compound & symmetry & system & theory & quadrupole coupling eQVzz/h of ²⁷Al [MHz] & net spin on the atom (in its Voronoi cell) [electrons] \\
\hline
alpha-Al2O3 & R-3c & calcium at the aluminum position paired with fluorine at the oxygen position, charge +1, spin 1/2, about C1 symmetry, nucleus: Al with 6 O at 1.80 to 2.03 Å, 2.0 Å from the atom with the most spin & DD-PBE0 on HSE06 geometries & 5.10 & -0.008 \\
2H-AlN & - & hafnium at the aluminum position paired with zinc at the aluminum position, charge -1, spin 1/2, about Cs symmetry, nucleus: Al with 4 N at 1.87 to 1.91 Å, 3.26 Å from the atom with the most spin & r2SCAN on HSE06 geometries & 3.34 & 0.011 \\